DFT results

compound & symmetry & system & experiment & theory & remark & result \\
\hline
wurtzite AlAs & P63mc & +3% biaxial strain in the (0001) plane, other dimensions held & - & r²SCAN & - & energy relative to the unstrained cell 22.88 meV/atom; mean in-plane stress, positive in tension 5.056 GPa \\
TiSiO$_4$ & C2, no. 5 & -1% biaxial strain in the (010) plane & - & optB88-vdW & doubtful & hole mass (harmonic mean over directions) 2.181 m_e \\
Sc6GaN7 & R-3m & - & - & PET-OMAD-S (machine-learned potential) & - & formation energy -1.82 eV per atom \\
PtS2 & - & sheet & - & GGA-PBE & - & computed smallest direct gap 1.880 eV \\
WSeTe & - & nanosheet & - & r²SCAN & doubtful & electron affinity 3.32 eV \\
MnPd$_2$Ge & Fm$\bar{3}$m, no. 225 & on the lattice of MnCo2Ge & - & GGA-PBE & - & density of states within about 0.2 eV of the Fermi level 0.487 states/eV per atom; mean Fermi velocity 5.272 10⁵ m/s; spin polarisation near the Fermi level -30.51 %; largest spin moment on one atom 3.747 μB \\
W3S5Se & Cm & +3% biaxial strain in the (001) plane & - & r2SCAN+D3(BJ)-ATM & - & computed band gap 0.62 eV \\
wurtzite AlP & P63mc & +3% uniaxial strain along [1-100] & unstrained AlP (F-43m): electronic permittivity 7.56 & GGA-PBE & - & lowest optical phonon at the zone centre (negative if imaginary) 104.5 cm⁻¹; mean electronic relative permittivity 8.225 \\
PbFe2SnO6 & R3 & - & - & TPSS & - & computed band gap 0.59 eV \\
Ga$_5$P$_3$As$_2$ & R3m, no. 160 & +0.5% uniaxial strain along [0001] & - & GFN1-xTB (tight binding) & - & volume 23.1 Å³ per atom \\
BaPtZnGa & R3m, no. 160 & - & - & GGA-PBEsol & - & density of states within about 0.2 eV of the Fermi level 0.490 states/eV per atom; mean Fermi velocity 5.513 10⁵ m/s \\
Ba$_2$CuTe$_3$ & P$\bar{6}$, no. 174 & - & - & GGA-PBEsol & - & volume 46.9 Å³ per atom \\
KRbAu$_2$O$_4$ & Amm2, no. 38 & -3% biaxial strain in the (001) plane & - & HSE06@PBE & - & computed band gap 3.26 eV \\
PtCuAl$_3$ & P3m1, no. 156 & - & - & PET-OMat-S (machine-learned potential) & without LO-TO splitting & highest zone-center phonon frequency 353 cm⁻¹ \\
Cd$_5$S$_2$SeTe$_2$ & I$\bar{4}$m2, no. 119 & -2.4% uniaxial strain along [001] & - & GGA-PBE & - & computed smallest direct gap 0.438 eV \\
MnFe$_2$Pt$_4$Ni$_5$ & Pmmm, no. 47 & - & - & r²SCAN & - & density of states within about 0.4 eV of the Fermi level 0.501 states/eV per atom; spin polarisation near the Fermi level -36.13 %; largest spin moment on one atom 3.851 μB \\
CoAuGa$_3$ & P3m1, no. 156 & - & - & MACE-MPA-0 (machine-learned potential) & - & shear modulus (Hill average) 41.31 GPa; Young's modulus (Hill average) 110.4 GPa; elastic constant C11 154.8 GPa; elastic constant C12 79.54 GPa; elastic constant C13 87.35 GPa; elastic constant C33 205.4 GPa \\
SnSO$_4$ & Pnma, no. 62 & at 9 GPa & - & r2SCAN+rVV10 & - & computed smallest direct gap 4.374 eV \\
Ge$_2$PtS$_4$Se$_2$ & P$\bar{3}$m1, no. 164 & - & - & rev-vdW-DF2 & - & volume 20.3 Å³ per atom \\
InAl2P3 & P3m1 & -1% uniaxial strain along [1-100] & - & GGA-PBE & - & volume 22.5 Å³ per atom \\
PbZn$_3$Se$_2$Te$_2$ & Cm, no. 8 & -2.4% biaxial strain in the (010) plane & - & LAK & - & computed smallest direct gap 1.934 eV \\
Hg$_8$S$_5$Se$_3$ & P3m1, no. 156 & -0.8% uniaxial strain along [0001] & - & GGA-PBEsol & - & volume 26.7 Å³ per atom \\
FePt$_2$Ni & P4/mmm, no. 123 & - & - & DFT-LDA & - & density of states within about 0.2 eV of the Fermi level 1.041 states/eV per atom; spin polarisation near the Fermi level -54.64 %; largest spin moment on one atom 2.967 μB \\
AuIn$_2$Sn$_2$ & C2/c, no. 15 & +1.2% uniaxial strain along [001] & - & PET-OMat-S (machine-learned potential) & - & energy relative to the unstrained cell 0.341 meV/atom; uniaxial stress, positive in tension 0.348 GPa \\